Simulation summary

FeCo3Pt4 in #51 by DFT-r2SCAN → states at the Fermi level 0.44 per eV per atom